Relaxed structures from a DFT study of these cases:
- a single Ru adatom on bare Ge(100), with buckled dimers (p(2×2))
- a 2-atom Ru cluster on bare Ge(100), with buckled dimers (p(2×2))
- a 3-atom Ru cluster on bare Ge(100), with buckled dimers (p(2×2))

They can include metastable forms and reference structures, such as a clean host or a free molecule. Learned potentials proposed many of the starting structures, and made any amorphous part.

A slab (Ge56H16Ru), relaxed in r2SCAN+rVV10 with the first 32 atoms held:
73
Lattice="11.3135 0 0 0 11.3135 0 0 0 28.2" pbc="T T F"
H 3.683 0.842 2.007
H 9.322 0.855 2
H 4.815 1.974 2.007
H 10.459 1.992 2
H 0.855 3.665 2
H 6.499 3.683 2.007
H 1.992 4.802 2
H 7.63 4.815 2.007
H 3.665 6.512 2
H 9.34 6.499 2.007
H 4.802 7.648 2
H 10.472 7.63 2.007
H 0.842 9.34 2.007
H 6.512 9.322 2
H 1.974 10.472 2.007
H 7.648 10.459 2
Ge 2.828 0 2.938
Ge 8.485 0 2.938
Ge 0 2.828 2.938
Ge 5.657 2.828 2.938
Ge 2.828 5.657 2.938
Ge 8.485 5.657 2.938
Ge 0 8.485 2.938
Ge 5.657 8.485 2.938
Ge 1.414 1.414 4.352
Ge 7.071 1.414 4.352
Ge 4.243 4.242 4.352
Ge 9.899 4.242 4.352
Ge 1.414 7.071 4.352
Ge 7.071 7.071 4.352
Ge 4.243 9.899 4.352
Ge 9.899 9.899 4.352
Ge 2.786 2.87 5.724
Ge 5.686 11.284 5.723
Ge 11.28 0.021 5.778
Ge 8.538 2.788 5.776
Ge 5.635 5.689 5.778
Ge 11.308 5.662 5.778
Ge 2.868 8.432 5.775
Ge 8.481 8.489 5.778
Ge 4.236 1.42 6.98
Ge 7.074 4.221 7.084
Ge 1.435 9.895 7.083
Ge 1.406 4.25 7.22
Ge 9.894 7.075 7.197
Ge 7.063 9.906 7.212
Ge 9.913 1.411 7.304
Ge 4.245 7.056 7.304
Ge 2.844 0.072 8.366
Ge 5.583 2.812 8.366
Ge 0.045 2.846 8.72
Ge 2.81 5.61 8.72
Ge 5.681 8.52 8.7
Ge 8.449 11.288 8.7
Ge 0.388 8.892 9.048
Ge 8.075 5.267 9.052
Ru 9.892 7.077 9.513
Ge 7.031 1.561 9.934
Ge 4.096 9.939 9.934
Ge 1.573 1.384 9.977
Ge 4.274 4.084 9.977
Ge 10.189 4.514 10.175
Ge 1.143 6.78 10.176
Ge 7.292 7.358 10.22
Ge 9.611 9.677 10.219
Ge 4.889 0.767 10.81
Ge 6.226 5.224 11.048
Ge 0.433 10.742 11.042
Ge 8.04 3.504 11.147
Ge 2.151 8.929 11.145
Ge 3.212 2.444 11.61
Ge 10.842 6.127 11.947
Ge 8.954 8.015 11.94

A slab (Ge56H16Ru), relaxed in PBEsol with the first 32 atoms held:
73
Lattice="11.3135 0 0 0 11.3135 0 0 0 28.2" pbc="T T F"
H 3.683 0.842 2.007
H 9.322 0.855 2
H 4.815 1.974 2.007
H 10.459 1.992 2
H 0.855 3.665 2
H 6.499 3.683 2.007
H 1.992 4.802 2
H 7.63 4.815 2.007
H 3.665 6.512 2
H 9.34 6.499 2.007
H 4.802 7.648 2
H 10.472 7.63 2.007
H 0.842 9.34 2.007
H 6.512 9.322 2
H 1.974 10.472 2.007
H 7.648 10.459 2
Ge 2.828 0 2.938
Ge 8.485 0 2.938
Ge 0 2.828 2.938
Ge 5.657 2.828 2.938
Ge 2.828 5.657 2.938
Ge 8.485 5.657 2.938
Ge 0 8.485 2.938
Ge 5.657 8.485 2.938
Ge 1.414 1.414 4.352
Ge 7.071 1.414 4.352
Ge 4.243 4.242 4.352
Ge 9.899 4.242 4.352
Ge 1.414 7.071 4.352
Ge 7.071 7.071 4.352
Ge 4.243 9.899 4.352
Ge 9.899 9.899 4.352
Ge 2.786 2.873 5.729
Ge 5.679 11.29 5.726
Ge 11.272 0.03 5.775
Ge 8.535 2.795 5.79
Ge 5.64 5.684 5.793
Ge 11.298 5.667 5.788
Ge 2.888 8.417 5.77
Ge 8.479 8.484 5.786
Ge 4.228 1.42 7
Ge 1.44 9.888 7.044
Ge 7.084 4.232 7.132
Ge 1.408 4.255 7.223
Ge 9.86 7.049 7.229
Ge 7.053 9.906 7.21
Ge 9.909 1.409 7.317
Ge 4.248 7.047 7.328
Ge 2.829 0.048 8.386
Ge 5.576 2.811 8.409
Ge 0.035 2.865 8.725
Ge 2.825 5.581 8.743
Ge 5.7 8.509 8.718
Ge 8.422 11.296 8.698
Ge 0.384 8.809 8.963
Ge 8.033 5.26 9.168
Ru 9.9 7.092 9.559
Ge 1.608 1.447 9.992
Ge 7.073 1.595 9.976
Ge 4.313 4.109 10.037
Ge 4.118 9.944 9.961
Ge 10.205 4.535 10.194
Ge 1.146 6.742 10.202
Ge 9.604 9.658 10.165
Ge 7.31 7.398 10.28
Ge 4.901 0.806 10.797
Ge 0.444 10.707 10.853
Ge 2.13 8.922 11.087
Ge 6.22 5.253 11.249
Ge 8.077 3.504 11.289
Ge 3.23 2.458 11.66
Ge 10.834 6.131 11.991
Ge 9 8.034 11.985

A slab (Ge56H16Ru), relaxed in rev-vdW-DF2 with the first 32 atoms held:
73
Lattice="11.3135 0 0 0 11.3135 0 0 0 28.2" pbc="T T F"
H 3.683 0.842 2.007
H 9.322 0.855 2
H 4.815 1.974 2.007
H 10.459 1.992 2
H 0.855 3.665 2
H 6.499 3.683 2.007
H 1.992 4.802 2
H 7.63 4.815 2.007
H 3.665 6.512 2
H 9.34 6.499 2.007
H 4.802 7.648 2
H 10.472 7.63 2.007
H 0.842 9.34 2.007
H 6.512 9.322 2
H 1.974 10.472 2.007
H 7.648 10.459 2
Ge 2.828 0 2.938
Ge 8.485 0 2.938
Ge 0 2.828 2.938
Ge 5.657 2.828 2.938
Ge 2.828 5.657 2.938
Ge 8.485 5.657 2.938
Ge 0 8.485 2.938
Ge 5.657 8.485 2.938
Ge 1.414 1.414 4.352
Ge 7.071 1.414 4.352
Ge 4.243 4.242 4.352
Ge 9.899 4.242 4.352
Ge 1.414 7.071 4.352
Ge 7.071 7.071 4.352
Ge 4.243 9.899 4.352
Ge 9.899 9.899 4.352
Ge 11.28 0.02 5.814
Ge 8.539 2.788 5.813
Ge 2.787 2.87 5.758
Ge 5.637 5.689 5.815
Ge 11.29 5.679 5.823
Ge 2.87 8.43 5.812
Ge 8.492 8.477 5.82
Ge 5.683 11.287 5.751
Ge 4.238 1.419 7.048
Ge 7.087 4.233 7.168
Ge 1.426 9.884 7.162
Ge 1.401 4.256 7.27
Ge 9.886 7.077 7.322
Ge 7.062 9.907 7.257
Ge 9.915 1.41 7.367
Ge 4.247 7.055 7.368
Ge 2.843 0.072 8.479
Ge 5.583 2.814 8.482
Ge 0.052 2.848 8.804
Ge 2.813 5.601 8.805
Ge 5.685 8.528 8.781
Ge 8.439 11.287 8.779
Ge 8.068 5.261 9.202
Ge 0.395 8.892 9.187
Ru 9.885 7.084 9.665
Ge 1.586 1.415 10.119
Ge 7.047 1.562 10.078
Ge 4.251 4.077 10.123
Ge 4.099 9.927 10.076
Ge 10.208 4.502 10.306
Ge 1.155 6.758 10.305
Ge 7.294 7.397 10.349
Ge 9.575 9.675 10.338
Ge 4.885 0.776 10.976
Ge 6.211 5.243 11.235
Ge 0.418 10.756 11.203
Ge 8.06 3.489 11.373
Ge 2.166 8.911 11.357
Ge 3.182 2.478 11.832
Ge 10.85 6.119 12.121
Ge 8.95 8.025 12.137

A slab (Ge56H16Ru2), relaxed in r2SCAN+rVV10 with the first 32 atoms held:
74
Lattice="11.3135 0 0 0 11.3135 0 0 0 28.2" pbc="T T F"
H 3.683 0.842 2.007
H 9.322 0.855 2
H 4.815 1.974 2.007
H 10.459 1.992 2
H 0.855 3.665 2
H 6.499 3.683 2.007
H 1.992 4.802 2
H 7.63 4.815 2.007
H 3.665 6.512 2
H 9.34 6.499 2.007
H 4.802 7.648 2
H 10.472 7.63 2.007
H 0.842 9.34 2.007
H 6.512 9.322 2
H 1.974 10.472 2.007
H 7.648 10.459 2
Ge 2.828 0 2.938
Ge 8.485 0 2.938
Ge 0 2.828 2.938
Ge 5.657 2.828 2.938
Ge 2.828 5.657 2.938
Ge 8.485 5.657 2.938
Ge 0 8.485 2.938
Ge 5.657 8.485 2.938
Ge 1.414 1.414 4.352
Ge 7.071 1.414 4.352
Ge 4.243 4.242 4.352
Ge 9.899 4.242 4.352
Ge 1.414 7.071 4.352
Ge 7.071 7.071 4.352
Ge 4.243 9.899 4.352
Ge 9.899 9.899 4.352
Ge 8.513 2.811 5.734
Ge 0.021 5.646 5.734
Ge 11.306 11.302 5.727
Ge 2.861 2.812 5.764
Ge 5.619 5.692 5.753
Ge 2.865 8.433 5.771
Ge 8.436 8.553 5.813
Ge 5.675 11.272 5.796
Ge 7.066 4.25 7.039
Ge 1.434 4.237 7.146
Ge 9.914 7.087 7.089
Ge 1.44 9.904 7.069
Ge 9.894 1.348 7.173
Ge 4.302 1.42 7.192
Ge 4.23 7.042 7.306
Ge 7.008 9.903 7.411
Ge 8.441 5.711 8.433
Ge 2.774 0.022 8.486
Ge 11.293 2.859 8.546
Ge 11.311 8.543 8.489
Ge 5.831 2.813 8.567
Ge 8.16 0.412 8.677
Ge 2.819 5.524 8.7
Ge 5.539 8.42 8.9
Ge 9.437 3.794 9.833
Ge 1.3 1.32 9.94
Ge 1.086 6.724 9.998
Ge 4.061 3.865 10.076
Ge 7.071 6.791 10.147
Ge 3.833 9.883 10.142
Ru 10.132 0.632 10.164
Ge 9.875 9.581 10.224
Ru 7.523 2.152 10.304
Ge 6.339 4.33 10.832
Ge 10.18 5.919 10.778
Ge 1.516 8.961 10.813
Ge 5.785 0.997 11.242
Ge 2.848 2.283 11.699
Ge 8.823 7.807 11.735
Ge 0.365 11.099 11.919
Ge 9.239 1.763 12.014
Ge 3.997 11.26 12.353

A slab (Ge56H16Ru2), relaxed in r2SCAN+rVV10 with the first 32 atoms held:
74
Lattice="11.3135 0 0 0 11.3135 0 0 0 28.2" pbc="T T F"
H 3.683 0.842 2.007
H 9.322 0.855 2
H 4.815 1.974 2.007
H 10.459 1.992 2
H 0.855 3.665 2
H 6.499 3.683 2.007
H 1.992 4.802 2
H 7.63 4.815 2.007
H 3.665 6.512 2
H 9.34 6.499 2.007
H 4.802 7.648 2
H 10.472 7.63 2.007
H 0.842 9.34 2.007
H 6.512 9.322 2
H 1.974 10.472 2.007
H 7.648 10.459 2
Ge 2.828 0 2.938
Ge 8.485 0 2.938
Ge 0 2.828 2.938
Ge 5.657 2.828 2.938
Ge 2.828 5.657 2.938
Ge 8.485 5.657 2.938
Ge 0 8.485 2.938
Ge 5.657 8.485 2.938
Ge 1.414 1.414 4.352
Ge 7.071 1.414 4.352
Ge 4.243 4.242 4.352
Ge 9.899 4.242 4.352
Ge 1.414 7.071 4.352
Ge 7.071 7.071 4.352
Ge 4.243 9.899 4.352
Ge 9.899 9.899 4.352
Ge 2.781 2.888 5.741
Ge 2.888 8.434 5.743
Ge 0.003 11.284 5.74
Ge 5.634 0.007 5.792
Ge 8.528 2.787 5.778
Ge 5.662 5.645 5.752
Ge 11.3 5.68 5.756
Ge 8.442 8.535 5.773
Ge 4.158 1.457 7.117
Ge 7.077 4.199 7.115
Ge 9.889 7.121 7.125
Ge 1.468 9.867 7.073
Ge 1.398 4.3 7.214
Ge 4.266 7.028 7.232
Ge 9.955 1.359 7.26
Ge 7.058 9.943 7.285
Ge 2.489 0.29 8.442
Ge 5.63 2.803 8.512
Ge 8.487 5.651 8.465
Ge 0.046 8.516 8.501
Ge 0.045 2.906 8.707
Ge 2.803 5.681 8.685
Ge 5.685 8.43 8.677
Ge 8.503 0.025 8.777
Ru 0.332 0.682 9.444
Ge 4.21 4.155 10.043
Ge 7.116 1.611 10.1
Ge 9.748 4.218 10.056
Ge 7.26 7.113 10.052
Ge 1.464 7.215 10.081
Ge 10.04 9.85 10.082
Ge 4.224 9.485 10.356
Ru 2.721 11.277 10.749
Ge 10.598 6.38 10.807
Ge 6.384 4.968 10.853
Ge 5.15 0.431 11.071
Ge 3.361 2.177 11.381
Ge 0.695 1.769 11.629
Ge 8.069 3.288 11.72
Ge 8.967 8.105 11.654
Ge 0.586 10.58 11.669
Ge 2.457 8.658 11.938

A slab (Ge56H16Ru2), relaxed in r2SCAN+rVV10 with the first 32 atoms held:
74
Lattice="11.3135 0 0 0 11.3135 0 0 0 28.2" pbc="T T F"
H 3.683 0.842 2.007
H 9.322 0.855 2
H 4.815 1.974 2.007
H 10.459 1.992 2
H 0.855 3.665 2
H 6.499 3.683 2.007
H 1.992 4.802 2
H 7.63 4.815 2.007
H 3.665 6.512 2
H 9.34 6.499 2.007
H 4.802 7.648 2
H 10.472 7.63 2.007
H 0.842 9.34 2.007
H 6.512 9.322 2
H 1.974 10.472 2.007
H 7.648 10.459 2
Ge 2.828 0 2.938
Ge 8.485 0 2.938
Ge 0 2.828 2.938
Ge 5.657 2.828 2.938
Ge 2.828 5.657 2.938
Ge 8.485 5.657 2.938
Ge 0 8.485 2.938
Ge 5.657 8.485 2.938
Ge 1.414 1.414 4.352
Ge 7.071 1.414 4.352
Ge 4.243 4.242 4.352
Ge 9.899 4.242 4.352
Ge 1.414 7.071 4.352
Ge 7.071 7.071 4.352
Ge 4.243 9.899 4.352
Ge 9.899 9.899 4.352
Ge 5.571 0.1 5.687
Ge 2.763 2.888 5.737
Ge 11.291 0.025 5.756
Ge 8.528 2.8 5.76
Ge 5.645 5.687 5.778
Ge 11.299 5.662 5.786
Ge 2.889 8.409 5.778
Ge 8.442 8.518 5.806
Ge 1.373 9.816 7.039
Ge 4.12 1.407 7.083
Ge 7.064 4.198 7.087
Ge 6.873 9.939 7.076
Ge 1.411 4.278 7.249
Ge 9.907 1.427 7.265
Ge 4.277 7.03 7.331
Ge 9.913 7.071 7.281
Ge 5.553 2.817 8.393
Ge 2.777 11.242 8.442
Ge 8.371 0.103 8.661
Ge 0.069 2.79 8.694
Ge 5.68 8.584 8.699
Ru 8.517 9.057 8.745
Ge 11.012 9.106 8.697
Ge 2.743 5.693 8.757
Ge 8.172 5.191 9.039
Ru 10.053 6.989 9.679
Ge 1.473 1.267 10.041
Ge 6.997 1.607 10.004
Ge 4.164 4.073 9.975
Ge 4.06 9.85 10.059
Ge 10.233 4.363 10.216
Ge 1.224 7.113 10.16
Ge 7.473 7.335 10.29
Ge 0.526 10.369 10.737
Ge 4.86 0.722 10.813
Ge 6.215 5.239 10.846
Ge 9.575 9.283 11.01
Ge 8.022 3.527 11.256
Ge 3.17 2.376 11.62
Ge 2.336 8.838 11.634
Ge 11.165 5.872 11.895
Ge 9.045 7.263 12.334

A slab (Ge56H16Ru2), relaxed in PBEsol with the first 32 atoms held:
74
Lattice="11.3135 0 0 0 11.3135 0 0 0 28.2" pbc="T T F"
H 3.683 0.842 2.007
H 9.322 0.855 2
H 4.815 1.974 2.007
H 10.459 1.992 2
H 0.855 3.665 2
H 6.499 3.683 2.007
H 1.992 4.802 2
H 7.63 4.815 2.007
H 3.665 6.512 2
H 9.34 6.499 2.007
H 4.802 7.648 2
H 10.472 7.63 2.007
H 0.842 9.34 2.007
H 6.512 9.322 2
H 1.974 10.472 2.007
H 7.648 10.459 2
Ge 2.828 0 2.938
Ge 8.485 0 2.938
Ge 0 2.828 2.938
Ge 5.657 2.828 2.938
Ge 2.828 5.657 2.938
Ge 8.485 5.657 2.938
Ge 0 8.485 2.938
Ge 5.657 8.485 2.938
Ge 1.414 1.414 4.352
Ge 7.071 1.414 4.352
Ge 4.243 4.242 4.352
Ge 9.899 4.242 4.352
Ge 1.414 7.071 4.352
Ge 7.071 7.071 4.352
Ge 4.243 9.899 4.352
Ge 9.899 9.899 4.352
Ge 5.537 0.135 5.686
Ge 2.758 2.897 5.742
Ge 11.288 0.028 5.762
Ge 8.537 2.785 5.765
Ge 5.646 5.689 5.781
Ge 11.289 5.673 5.792
Ge 2.895 8.404 5.781
Ge 8.426 8.53 5.813
Ge 1.356 9.797 7.041
Ge 4.095 1.421 7.129
Ge 7.071 4.189 7.085
Ge 6.885 9.999 7.062
Ge 9.909 1.417 7.291
Ge 1.414 4.297 7.253
Ge 4.297 7.047 7.341
Ge 9.864 7.046 7.297
Ge 5.566 2.822 8.437
Ge 2.754 11.218 8.472
Ge 8.368 0.09 8.69
Ge 0.089 2.792 8.698
Ge 5.701 8.624 8.682
Ru 8.463 9.02 8.749
Ge 10.949 9.116 8.68
Ge 2.745 5.72 8.763
Ge 8.232 5.187 9.013
Ru 10.049 6.99 9.701
Ge 4.131 4.074 10.004
Ge 1.466 1.268 10.079
Ge 7.027 1.623 10.06
Ge 1.206 7.162 10.127
Ge 4.066 9.843 10.076
Ge 10.284 4.386 10.227
Ge 7.46 7.327 10.275
Ge 0.496 10.35 10.723
Ge 4.851 0.746 10.796
Ge 6.244 5.215 10.783
Ge 9.522 9.245 11.034
Ge 8.075 3.551 11.323
Ge 2.317 8.842 11.646
Ge 3.161 2.374 11.659
Ge 11.177 5.914 11.922
Ge 8.999 7.176 12.353

A slab (Ge56H16Ru2), relaxed in rev-vdW-DF2 with the first 32 atoms held:
74
Lattice="11.3135 0 0 0 11.3135 0 0 0 28.2" pbc="T T F"
H 3.683 0.842 2.007
H 9.322 0.855 2
H 4.815 1.974 2.007
H 10.459 1.992 2
H 0.855 3.665 2
H 6.499 3.683 2.007
H 1.992 4.802 2
H 7.63 4.815 2.007
H 3.665 6.512 2
H 9.34 6.499 2.007
H 4.802 7.648 2
H 10.472 7.63 2.007
H 0.842 9.34 2.007
H 6.512 9.322 2
H 1.974 10.472 2.007
H 7.648 10.459 2
Ge 2.828 0 2.938
Ge 8.485 0 2.938
Ge 0 2.828 2.938
Ge 5.657 2.828 2.938
Ge 2.828 5.657 2.938
Ge 8.485 5.657 2.938
Ge 0 8.485 2.938
Ge 5.657 8.485 2.938
Ge 1.414 1.414 4.352
Ge 7.071 1.414 4.352
Ge 4.243 4.242 4.352
Ge 9.899 4.242 4.352
Ge 1.414 7.071 4.352
Ge 7.071 7.071 4.352
Ge 4.243 9.899 4.352
Ge 9.899 9.899 4.352
Ge 5.541 0.131 5.717
Ge 11.295 0.019 5.79
Ge 8.533 2.791 5.798
Ge 2.761 2.894 5.774
Ge 5.653 5.683 5.816
Ge 11.277 5.686 5.835
Ge 2.893 8.404 5.811
Ge 8.433 8.52 5.841
Ge 1.34 9.778 7.111
Ge 6.915 10.006 7.116
Ge 4.095 1.409 7.19
Ge 7.075 4.188 7.173
Ge 9.909 1.416 7.332
Ge 1.412 4.297 7.306
Ge 4.301 7.046 7.389
Ge 9.863 7.062 7.407
Ge 5.553 2.813 8.54
Ge 2.751 11.203 8.559
Ge 5.701 8.636 8.746
Ge 8.368 0.108 8.772
Ge 0.092 2.783 8.774
Ge 2.739 5.734 8.838
Ge 10.965 9.145 8.84
Ru 8.464 9.027 8.888
Ge 8.227 5.158 9.164
Ru 10.039 6.986 9.847
Ge 4.106 4.077 10.126
Ge 1.466 1.264 10.197
Ge 7.032 1.623 10.197
Ge 4.063 9.821 10.195
Ge 1.213 7.17 10.258
Ge 10.306 4.365 10.357
Ge 7.431 7.326 10.405
Ge 0.503 10.342 10.927
Ge 4.855 0.731 10.971
Ge 6.23 5.203 10.974
Ge 9.47 9.277 11.213
Ge 8.096 3.512 11.543
Ge 3.13 2.391 11.836
Ge 2.364 8.803 11.852
Ge 11.2 5.889 12.093
Ge 8.984 7.163 12.524

A slab (Ge56H16Ru3), relaxed in r2SCAN+rVV10 with the first 32 atoms held:
75
Lattice="11.3135 0 0 0 11.3135 0 0 0 28.2" pbc="T T F"
H 3.683 0.842 2.007
H 9.322 0.855 2
H 4.815 1.974 2.007
H 10.459 1.992 2
H 0.855 3.665 2
H 6.499 3.683 2.007
H 1.992 4.802 2
H 7.63 4.815 2.007
H 3.665 6.512 2
H 9.34 6.499 2.007
H 4.802 7.648 2
H 10.472 7.63 2.007
H 0.842 9.34 2.007
H 6.512 9.322 2
H 1.974 10.472 2.007
H 7.648 10.459 2
Ge 2.828 0 2.938
Ge 8.485 0 2.938
Ge 0 2.828 2.938
Ge 5.657 2.828 2.938
Ge 2.828 5.657 2.938
Ge 8.485 5.657 2.938
Ge 0 8.485 2.938
Ge 5.657 8.485 2.938
Ge 1.414 1.414 4.352
Ge 7.071 1.414 4.352
Ge 4.243 4.242 4.352
Ge 9.899 4.242 4.352
Ge 1.414 7.071 4.352
Ge 7.071 7.071 4.352
Ge 4.243 9.899 4.352
Ge 9.899 9.899 4.352
Ge 8.511 2.817 5.745
Ge 2.788 2.859 5.738
Ge 5.689 11.264 5.736
Ge 11.284 0.04 5.808
Ge 0.019 5.612 5.8
Ge 5.63 5.701 5.765
Ge 2.866 8.456 5.779
Ge 8.464 8.506 5.77
Ge 4.264 1.432 7
Ge 7.114 4.285 7.063
Ge 9.858 7.046 7.143
Ge 1.458 9.923 7.135
Ge 7.079 9.925 7.238
Ge 9.874 1.479 7.287
Ge 1.481 4.242 7.278
Ge 4.205 7.018 7.273
Ge 5.696 2.816 8.345
Ge 0.321 8.165 8.474
Ge 5.603 8.522 8.627
Ge 8.477 0.017 8.695
Ge 11.269 2.948 8.768
Ge 2.711 5.764 8.832
Ge 3.144 0.423 8.896
Ge 8.356 5.026 9.035
Ru 9.642 7.09 9.614
Ru 1.462 10.092 9.604
Ge 4.334 4.189 9.854
Ge 10.031 9.78 9.86
Ge 7.034 1.559 9.987
Ge 7.13 7.122 9.95
Ge 11.06 5.192 10.085
Ge 1.093 1.248 10.227
Ge 3.926 9.581 10.17
Ru 1.268 7.106 10.365
Ge 4.979 0.421 10.865
Ge 3.289 2.187 10.942
Ge 8.368 3.463 11.03
Ge 6.355 5.065 11.028
Ge 3.464 7.337 11.481
Ge 8.612 8.438 11.66
Ge 11.269 10.852 11.801
Ge 1.797 9.149 11.943
Ge 10.81 7.317 11.979

A slab (Ge56H16Ru3), relaxed in PBEsol with the first 32 atoms held:
75
Lattice="11.3135 0 0 0 11.3135 0 0 0 28.2" pbc="T T F"
H 3.683 0.842 2.007
H 9.322 0.855 2
H 4.815 1.974 2.007
H 10.459 1.992 2
H 0.855 3.665 2
H 6.499 3.683 2.007
H 1.992 4.802 2
H 7.63 4.815 2.007
H 3.665 6.512 2
H 9.34 6.499 2.007
H 4.802 7.648 2
H 10.472 7.63 2.007
H 0.842 9.34 2.007
H 6.512 9.322 2
H 1.974 10.472 2.007
H 7.648 10.459 2
Ge 2.828 0 2.938
Ge 8.485 0 2.938
Ge 0 2.828 2.938
Ge 5.657 2.828 2.938
Ge 2.828 5.657 2.938
Ge 8.485 5.657 2.938
Ge 0 8.485 2.938
Ge 5.657 8.485 2.938
Ge 1.414 1.414 4.352
Ge 7.071 1.414 4.352
Ge 4.243 4.242 4.352
Ge 9.899 4.242 4.352
Ge 1.414 7.071 4.352
Ge 7.071 7.071 4.352
Ge 4.243 9.899 4.352
Ge 9.899 9.899 4.352
Ge 8.518 2.806 5.746
Ge 5.69 11.264 5.744
Ge 11.287 0.038 5.809
Ge 2.774 2.873 5.753
Ge 0.02 5.611 5.81
Ge 5.625 5.703 5.764
Ge 2.868 8.457 5.787
Ge 8.461 8.508 5.774
Ge 4.265 1.443 7.007
Ge 7.119 4.285 7.052
Ge 9.847 7.037 7.154
Ge 1.496 9.967 7.15
Ge 9.879 1.466 7.297
Ge 1.428 4.215 7.324
Ge 4.198 7.002 7.288
Ge 7.078 9.917 7.254
Ge 5.712 2.821 8.376
Ge 0.401 8.114 8.419
Ge 5.609 8.502 8.645
Ge 8.485 0.002 8.715
Ge 11.173 2.965 8.845
Ge 2.692 5.75 8.848
Ge 3.13 0.444 8.908
Ge 8.437 5.051 8.968
Ru 9.67 7.126 9.616
Ru 1.469 10.077 9.617
Ge 10.11 9.766 9.817
Ge 4.35 4.199 9.9
Ge 7.069 1.568 10.021
Ge 7.172 7.12 9.965
Ge 11.086 5.237 10.203
Ge 3.929 9.579 10.17
Ge 1.049 1.214 10.254
Ru 1.302 7.149 10.376
Ge 4.981 0.439 10.855
Ge 8.525 3.458 10.947
Ge 3.261 2.191 10.966
Ge 6.452 5.012 11.002
Ge 3.549 7.179 11.326
Ge 8.597 8.563 11.634
Ge 10.836 7.551 11.93
Ge 0.015 10.749 11.854
Ge 1.979 9.144 11.972

A slab (Ge56H16Ru3), relaxed in rev-vdW-DF2 with the first 32 atoms held:
75
Lattice="11.3135 0 0 0 11.3135 0 0 0 28.2" pbc="T T F"
H 3.683 0.842 2.007
H 9.322 0.855 2
H 4.815 1.974 2.007
H 10.459 1.992 2
H 0.855 3.665 2
H 6.499 3.683 2.007
H 1.992 4.802 2
H 7.63 4.815 2.007
H 3.665 6.512 2
H 9.34 6.499 2.007
H 4.802 7.648 2
H 10.472 7.63 2.007
H 0.842 9.34 2.007
H 6.512 9.322 2
H 1.974 10.472 2.007
H 7.648 10.459 2
Ge 2.828 0 2.938
Ge 8.485 0 2.938
Ge 0 2.828 2.938
Ge 5.657 2.828 2.938
Ge 2.828 5.657 2.938
Ge 8.485 5.657 2.938
Ge 0 8.485 2.938
Ge 5.657 8.485 2.938
Ge 1.414 1.414 4.352
Ge 7.071 1.414 4.352
Ge 4.243 4.242 4.352
Ge 9.899 4.242 4.352
Ge 1.414 7.071 4.352
Ge 7.071 7.071 4.352
Ge 4.243 9.899 4.352
Ge 9.899 9.899 4.352
Ge 11.295 0.028 5.838
Ge 8.517 2.81 5.773
Ge 2.774 2.873 5.789
Ge 0.016 5.612 5.84
Ge 5.625 5.705 5.794
Ge 2.866 8.465 5.821
Ge 8.468 8.502 5.808
Ge 5.682 11.271 5.773
Ge 4.254 1.435 7.086
Ge 7.13 4.297 7.116
Ge 9.84 7.024 7.237
Ge 1.508 9.976 7.236
Ge 9.88 1.461 7.331
Ge 4.197 7.005 7.339
Ge 7.079 9.927 7.292
Ge 1.444 4.236 7.378
Ge 5.722 2.821 8.457
Ge 0.443 8.073 8.506
Ge 5.611 8.516 8.705
Ge 8.488 0.002 8.777
Ge 11.176 2.968 8.886
Ge 2.698 5.773 8.944
Ge 3.132 0.458 9.049
Ge 8.448 5.041 9.083
Ru 9.682 7.131 9.733
Ru 1.452 10.074 9.73
Ge 10.101 9.765 9.909
Ge 4.351 4.202 9.996
Ge 7.072 1.554 10.136
Ge 7.16 7.133 10.067
Ge 11.098 5.226 10.326
Ge 3.921 9.536 10.294
Ge 1.022 1.251 10.374
Ru 1.311 7.168 10.525
Ge 4.99 0.412 11.035
Ge 3.263 2.208 11.137
Ge 8.523 3.451 11.11
Ge 6.425 5.04 11.177
Ge 3.523 7.236 11.613
Ge 8.607 8.541 11.774
Ge 11.228 10.82 11.967
Ge 10.836 7.406 12.141
Ge 1.915 9.223 12.132
